Computed values

Task: estimate the DFT (PBEsol) result for a neutral vanadium vacancy in tetragonal VTaC2 (I41/amd, no. 141) (periodic cell with 32 atoms).
Answer: DOS within ~0.4 eV of EF 0.419 states/eV per atom

Q: What does rSCAN give for a neutral Si vacancy (next to 3 Mo, 5 Si, 1 Ta and 1 W) in TaWMoSi6 (Fmm2) (27-atom cell) (remark: doubtful: the average over energy may be far from the value at the Fermi level itself, and can even change the other way)?
A: The DOS within ~0.4 eV of EF is 0.326 states/eV per atom.

Task: estimate the DFT (PBEsol) result for tetragonal TiN (titanium nitride) (I4/mmm, no. 139) ((001) biaxial strain, ε∥ = +0.75%).
Answer: DOS within ~0.4 eV of EF 0.417 states/eV per atom

Task: estimate the DFT (PBE) result for a neutral Nb-on-V antisite in NbVN2 (Pmma) (32-atom cell).
Answer: DOS within ~0.4 eV of EF 0.336 states/eV per atom

Q: What does SCAN give for Si2CGe (P-4m2)?
A: The DOS within ~0.4 eV of EF is 0.162 states/eV per atom.

Task: estimate the DFT (PBE) result for MnFe2Pd4Ni5 (Pmm2).
Answer: DOS within ~0.4 eV of EF 0.802 states/eV per atom, spin polarization near the Fermi level -43.46 % and maximum local spin moment 3.497 μ_B

Q: What does DFT (PBEsol) give for a neutral Zr vacancy in hexagonal ZrN (zirconium nitride) (P63/mmc, no. 194) (periodic cell with 36 atoms)?
A: The DOS within ~0.4 eV of EF is 0.276 states/eV per atom.

Q: What does WC give for hafnium indium carbide MAX phase?
A: The DOS within ~0.4 eV of EF is 0.268 states/eV per atom.

Q: What does rev-vdW-DF2 give for GeSi2C2Sn (P3m1)?
A: The DOS within ~0.4 eV of EF is 0.129 states/eV per atom.

Task: estimate the LDA (VWN) result for a Pd atom occupying a Pt lattice site in tetragonal RuPt (P4/mmm, no. 123) (6.25% Pd-doped, under -1.6% (001) epitaxial strain).
Answer: DOS within ~0.4 eV of EF 1.297 states/eV per atom

Q: What does DFT (PBEsol) give for TiNb3Al2C2 (P3m1)?
A: The DOS within ~0.4 eV of EF is 0.371 states/eV per atom.

Task: estimate the DFT (r2SCAN) result for a neutral native C interstitial in tetragonal LuNi2B2C (lutetium nickel borocarbide) (I4/mmm, no. 139) (periodic cell with 30 atoms).
Answer: DOS within ~0.4 eV of EF 0.342 states/eV per atom